Calculated properties

At the rev-vdW-DF2 level, the band of the bend of SiH bonded to three Si (4 modes per cell) at the reacting site after the step H* + H* → H2(g) (with one atom from each of two neighbouring top atoms that aren't dimerised (SiH-H and SiH-H); each site atom also has an outer H) on H-terminated Si(001)-(2×1) (simulation cell of 2.4 nm²) (remark: not checked against measurements; the product may have lower forms) shows an absolute IR intensity A per cell (E-field perpendicular to the surface) of 0.5 km/mol.
At the rev-vdW-DF2 level, the band of the Si-F stretch of F bonded to Si (mixed with the motion of the slab's own bonds; 8 modes per cell) on α-cristobalite SiO2(101) with 4.9 F per nm² (simulation cell of 1.6 nm²) (remark: not checked against measurements) shows an absolute IR intensity A per cell (E-field perpendicular to the surface) of 540 km/mol.